Calculated properties

| formula | space group | case | functional | ΔE_sub [eV] |
|---|---|---|---|---|
| KAgCO3 | Ibca | F substituting for O (4-fold site), 1 in 12 | r²SCAN | 1.1 |